Within HISS, oxygen vacancy near the GeO₂/Ge(110) interface (4.4 Å from interface 1 in a-GeO₂, coordinated by 2 Ge) (remark: one site in one model; a metastable level in HSE06; the same calculation in HSE06 missed its lab check) is found to have an E(+2/+1) − E_V, with E_V of Ge of 0.22 eV.